Compound  Symmetry  Theory  Result
CaHf2Ir2  I4/mmm  DFT (r2SCAN)  density 11.83 g/cm^3; average nearest-neighbor distance 2.782 Å; cell parameter a 4.447 Å; length of lattice vector c 11.10 Å; avg. NN distance at the Hf site (4 neighbors) 2.672 Å
Ti4CO  P2/m  hybrid DFT (HSE06)  formation energy from the elements -1.3 eV/atom